DFT results

With TPSS, we obtain for Hf3 Pt1 (space group Pm-3n, no. 223) a computed bandgap of 0.00 eV.